Computed values

oxygen vacancy in a TiN(001)/a-Al2O3/TiN(001) electrode stack, 2.2 Å from the terminating plane of the electrode at interface 1, local bonding 3 Al + 1 Ti, density per area 8.6×10¹³ cm⁻² by HSE06 (remark: one site in one model; includes a wider rearrangement of the stack; not checked against measurements) => E(O in the electrode on an inner N site, that N displaced towards or into the interface) − E(O at this site) 6.21 eV